Relaxed structures from a DFT study of SiH2SiH2 adsorbed on Ni/Si-terminated NiSi(010) (axes b < a < c)

They can include metastable forms and reference structures, such as a clean host or a free molecule. Learned potentials proposed many of the starting structures, and made any amorphous part.

A slab (H4Ni40Si42), relaxed in rev-vdW-DF2 with the first 32 atoms held:
86
Lattice="11.2008 0 0 -5.6004 10.3126 0 0 0 22.5" pbc="T T F"
Ni 1.742 0.04 6
Ni 7.342 0.04 6
Si -0.473 0.931 6
Si 5.128 0.931 6
Ni 1.058 2.618 6
Ni 6.659 2.618 6
Si 3.273 3.509 6
Si 8.873 3.509 6
Ni 1.742 5.196 6
Ni 7.343 5.196 6
Si -0.473 6.087 6
Si 5.128 6.087 6
Ni 1.058 7.774 6
Ni 6.659 7.774 6
Si -2.328 8.666 6
Si 3.273 8.666 6
Si 2.328 1.647 7.682
Si 7.928 1.647 7.682
Ni -1.058 2.538 7.682
Ni 4.542 2.538 7.682
Si 0.473 4.225 7.682
Si 6.073 4.225 7.682
Ni -1.742 5.117 7.682
Ni 3.858 5.117 7.682
Si -3.273 6.803 7.682
Si 2.328 6.803 7.682
Ni -1.058 7.695 7.682
Ni 4.542 7.695 7.682
Si 0.473 9.382 7.682
Si 6.073 9.382 7.682
Ni -1.742 10.273 7.682
Ni 3.858 10.273 7.682
Si -0.43 0.935 9.313
Ni 1.071 2.624 9.34
Ni 6.635 2.622 9.349
Si 8.858 3.529 9.33
Si -0.462 6.103 9.346
Si 5.152 6.105 9.34
Ni 1.041 7.793 9.348
Si 3.231 8.663 9.333
Ni 1.765 0.038 9.352
Ni 7.314 0.048 9.393
Si 5.114 0.919 9.365
Si 3.273 3.494 9.364
Ni 1.748 5.21 9.375
Ni 7.35 5.211 9.352
Ni 6.678 7.802 9.399
Si -2.312 8.667 9.361
Ni 3.868 10.296 10.929
Si 2.315 1.593 11.044
Si 7.965 1.691 10.993
Ni -1.064 2.542 10.963
Si 0.471 4.196 11.003
Si 6.03 4.199 11.005
Ni -1.7 5.126 11.029
Ni 3.858 5.133 10.983
Si -3.239 6.79 11.041
Ni 4.518 7.721 10.987
Ni 4.512 2.489 11.078
Si 2.317 6.847 11.06
Ni -1.066 7.688 11.051
Si 0.462 9.357 11.106
Si 6.058 9.445 11.058
Ni -1.719 10.238 11.075
Ni 7.418 0.128 12.523
Ni 1.759 5.214 12.516
Ni 7.328 5.194 12.518
Ni 6.59 7.795 12.497
Ni 1.031 2.642 12.565
Ni 6.732 2.698 12.561
Si 3.205 3.516 12.636
Si 5.194 6.039 12.619
Si 3.253 8.691 12.637
Si 10.673 0.926 12.672
Si 5.283 0.988 12.75
Si 8.869 3.502 12.686
Si -0.372 5.918 12.729
Ni 1.094 7.81 12.732
Ni 1.672 0.1 12.764
Si -2.506 8.569 12.767
H 2.27 1.122 13.947
Si 3.601 0.193 14.136
H 0.444 8.491 14.12
Si -0.903 7.607 14.197
H -1.933 10.232 15.609
H -1.061 7.484 15.683
